First-principles data

According to r2SCAN meta-GGA, RbPdH3 (P63/mmc) has a visible light transmittance of a 10 nm film of 81 %.
According to r2SCAN meta-GGA, the strontium platinum germanide SrPt3Ge2 (P6_3/mmc) has a visible light transmittance of a 10 nm film of 35 %.
According to r2SCAN+rVV10, the calcium tin arsenide Ca2SnAs2 (P4/mbm) has a visible light transmittance of a 10 nm film of 41 %.
According to r2SCAN+rVV10, ordered BaTe0.5Se1.5 (Immm) has a visible light transmittance of a 10 nm film of 68 %.
At the r2SCAN meta-GGA level, RhPt3Sn4 intermetallic (P2/m) shows a visible light transmittance of a 10 nm film of 33 %.
At the r2SCAN meta-GGA level, the strontium iridium silicide SrIr3Si2 (P6/mmm) shows a visible light transmittance of a 10 nm film of 31 %.
According to r2SCAN+rVV10, YTe2Se (Cmcm) has a visible light transmittance of a 10 nm film of 54 %.
According to r2SCAN meta-GGA, Ca3Ir2Zn intermetallic (R-3c) has a visible light transmittance of a 10 nm film of 36 %.
At the r2SCAN+rVV10 level, the calcium tin arsenide CaSnAs (P4/nmm) shows a visible light transmittance of a 10 nm film of 38 %.
According to r2SCAN meta-GGA, SrCuP2 (Fmm2) has a visible light transmittance of a 10 nm film of 54 %.
At the r2SCAN meta-GGA level, ordered Mg2RhGe0.5Si0.5 (P-6m2) shows a visible light transmittance of a 10 nm film of 28 %.
According to r2SCAN+rVV10, SrSeBr (Cmce) has a visible light transmittance of a 10 nm film of 80 %.
At the r2SCAN+rVV10 level, SnSbTe4 (C2/m) shows a visible light transmittance of a 10 nm film of 21 %.
At the r2SCAN meta-GGA level, tI32-BaGe3 shows a visible light transmittance of a 10 nm film of 23 %.
According to r2SCAN+U, CoPtO2 delafossite has a visible light transmittance of a 10 nm film of 42 %.
According to r2SCAN meta-GGA, MgPtZn intermetallic (Imma) has a visible light transmittance of a 10 nm film of 35 %.
At the r2SCAN+rVV10 level, the calcium tin sulfide Ca2SnS (R-3m) shows a visible light transmittance of a 10 nm film of 51 %.
At the r2SCAN+rVV10 level, the magnesium tin nitride MgSnN (C2/m) shows a visible light transmittance of a 10 nm film of 49 %.
According to r2SCAN meta-GGA, the strontium platinum germanide SrPtGe (P-6m2) has a visible light transmittance of a 10 nm film of 44 %.
According to r2SCAN meta-GGA, BaNi2N4 (Cmmm) has a visible light transmittance of a 10 nm film of 46 %.
At the r2SCAN meta-GGA level, the magnesium rhodium iridium germanide Mg4RhIrGe2 (P-6m2) shows a visible light transmittance of a 10 nm film of 29 %.
According to r2SCAN meta-GGA, the strontium germanide SrGe3 (I4/mmm) has a visible light transmittance of a 10 nm film of 24 %.
According to r2SCAN meta-GGA, Ca2BN2 (I4/mmm) has a visible light transmittance of a 10 nm film of 69 %.
According to r2SCAN+rVV10, the tantalum selenide TaSe2 (P6_3mc) has a visible light transmittance of a 10 nm film of 61 %.
At the r2SCAN+rVV10 level, Ba2PtSbN (P4/mmm) shows a visible light transmittance of a 10 nm film of 47 %.
At the r2SCAN meta-GGA level, PrAsSe (P4/nmm) shows a visible light transmittance of a 10 nm film of 64 %.
According to r2SCAN meta-GGA, the barium silver arsenide BaAg2As2 (I4/mmm) has a visible light transmittance of a 10 nm film of 34 %.
According to r2SCAN+rVV10, the potassium silver telluride K3AgTe4 (Immm) has a visible light transmittance of a 10 nm film of 74 %.
According to r2SCAN meta-GGA, SrNiP (P63/mmc) has a visible light transmittance of a 10 nm film of 47 %.
At the r2SCAN+rVV10 level, SrBiAs (Cmcm) shows a visible light transmittance of a 10 nm film of 50 %.
At the r2SCAN+rVV10 level, the cesium potassium platinum phosphide CsK2Pt3P2 (R-3m) shows a visible light transmittance of a 10 nm film of 50 %.
According to r2SCAN meta-GGA, PtSeCl (P42/mmc) has a visible light transmittance of a 10 nm film of 55 %.